Computed values

| Compound | Symmetry | Case | Method | Remark | Result |
|---|---|---|---|---|---|
| Pb3Sn3SSe5 | P3m1 | neutral S interstitial, 36-atom cell | DFT (PBEsol) | - | theoretical energy gap between occupied and unoccupied states 0.000 eV |
| Rb2NiBr4Cl2 | I4/mmm | - | DFT (r2SCAN) | - | theoretical energy gap between occupied and unoccupied states 0.097 eV |
| GeSb4Se4 | P-3m1 | Bi on the Ge site, substitution level 1/4 | rev-vdW-DF2 | - | theoretical energy gap between occupied and unoccupied states 0.000 eV |
| Cd2Zn2S3Te | P3m1 | P substituting for Te (next to 1 Cd and 3 Zn), 1 in 6 | vdW-DF | - | theoretical energy gap between occupied and unoccupied states 0.000 eV |
| Fe3GaSn2 | P6/mmm | - | hybrid DFT (HSE06) | - | theoretical energy gap between occupied and unoccupied states 0.000 eV |
| In5AlP2As4 | P3m1 | - | optB86b-vdW | - | theoretical energy gap between occupied and unoccupied states 0.034 eV |
| indium gallium aluminum antimonide (InGa2AlSb4) | I-42m | neutral Sb-site vacancy, 32-atom host supercell | hybrid DFT (HSE06) | - | theoretical energy gap between occupied and unoccupied states 0.000 eV |
| SC16 GaAs | Pa-3 | P substituting for Ga, 1 in 16 | DFT (r2SCAN) | - | theoretical energy gap between occupied and unoccupied states 0.192 eV |
| WSSe | P-6m2 | Bi on the Se site, doped with 25% bismuth | DFT (r2SCAN) | - | theoretical energy gap between occupied and unoccupied states 0.000 eV |
| Ga15CoN16 | Im-3m | - | DFT (PBEsol) | - | theoretical energy gap between occupied and unoccupied states 0.152 eV |
| chalcostibite copper antimony disulfide | - | C on the S site (3-fold site), doped with 12.5% carbon | r2SCAN+SOC | - | theoretical energy gap between occupied and unoccupied states 0.000 eV |
| NiCl2 (nickel chloride) | P63mc | Se on the Cl site (site 2 of 2), substitution level 1/16 | rVV10 | - | theoretical energy gap between occupied and unoccupied states 0.000 eV |
| SnGeO4 | Cmmm | Fe on the Ge site, substitution level 1/8 | sX-LDA | - | theoretical energy gap between occupied and unoccupied states 1.230 eV; total magnetization of the cell 2 μ_B; maximum local spin moment 3.229 μ_B |
| wolframite indium tantalate | - | Si on the O site (next to 1 In and 2 Ta), substitution level 1/16 | evGW0@PBEsol | - | theoretical energy gap between occupied and unoccupied states 2.194 eV |
| Cd2OSe | Pnma | Te on the Se site, doped with 12.5% tellurium | DFT (PBEsol) | - | theoretical energy gap between occupied and unoccupied states 0.000 eV |
| Cu2HgSnTe4 | I-42m | Zr substituting for Hg, 1 in 4 | hybrid DFT (HSE06) | - | theoretical energy gap between occupied and unoccupied states 0.000 eV; total magnetization of the cell 0.000 μ_B |
| LaCuO3 | Ama2 | Ca substituting for La, 1 in 8 | hybrid DFT (HSE06) | - | theoretical energy gap between occupied and unoccupied states 1.863 eV; total magnetization of the cell 1 μ_B; maximum local spin moment 0.452 μ_B |
| In7As5Sb2 | Cm | neutral In-site vacancy (site 4 of 7), 42-atom host supercell | rev-vdW-DF2 | - | theoretical energy gap between occupied and unoccupied states 0.000 eV |
| Ga6PAs2Sb3 | Cm | neutral Ga vacancy (next to 2 As and 2 Sb), 36-atom cell | BEEF-vdW | - | theoretical energy gap between occupied and unoccupied states 0.000 eV |
| SnGeSi6 | P3m1 | neutral Ge-site vacancy, 32-atom host supercell | optB88-vdW | - | theoretical energy gap between occupied and unoccupied states 0.000 eV |
| Ge3Si | I-42d | neutral Si-site vacancy, 64-atom host supercell | DFT (PBEsol) | - | theoretical energy gap between occupied and unoccupied states 0.000 eV |
| lead cadmium tin telluride (PbCdSn2Te4) | P-1 | Bi on the Sn site, substitution level 1/8 | BLYP | - | theoretical energy gap between occupied and unoccupied states 0.000 eV |
| Si11C | Pmm2 | neutral Si vacancy (site 3 of 7), 48-atom cell | DFT (PBEsol) | - | theoretical energy gap between occupied and unoccupied states 0.000 eV |
| Ga2Al4N3P3 | Cm | neutral N-site vacancy (site 2 of 3), 24-atom host supercell | hybrid DFT (HSE06) | - | theoretical energy gap between occupied and unoccupied states 0.000 eV |
| Mg4Zn4S5Te3 | P3m1 | Br on the S site (site 3 of 5), substitution level 1/15 | DFT (PBEsol) | - | theoretical energy gap between occupied and unoccupied states 0.000 eV |
| chalcopyrite AgGaSe2 | I-42d | - | DFT (LDA) | - | theoretical energy gap between occupied and unoccupied states 0.173 eV |
| Ruddlesden–Popper NaNdTiO4 | P4/nmm | - | B3PW91 | - | theoretical energy gap between occupied and unoccupied states 4.123 eV; maximum local spin moment 2.824 μ_B |
| SrCuNiF6 | C2 | neutral F vacancy (site 3 of 3), 27-atom cell | hybrid DFT (HSE06) | - | theoretical energy gap between occupied and unoccupied states 0.098 eV; total magnetization of the cell 8 μ_B; maximum local spin moment 1.793 μ_B |
| In2GaAsSb2 | I-4m2 | - | N12 | - | theoretical energy gap between occupied and unoccupied states 0.000 eV |
| InGa4AsSb4 | Cm | neutral Cu interstitial, 30-atom cell | vdW-DF-C09 | - | theoretical energy gap between occupied and unoccupied states 0.000 eV |
| Ga2SeS | R-3m | neutral Ga on the S site, 32-atom host supercell | DFT (LDA) | doubtful: the moment doesn't fit the electron count, so bands are partly filled on this k-mesh | theoretical energy gap between occupied and unoccupied states 0.000 eV |
| GeS2 (germanium disulfide) | Pc | Mo on the Ge site (site 5 of 6), substitution level 1/12 | hybrid DFT (HSE06) | - | theoretical energy gap between occupied and unoccupied states 1.449 eV |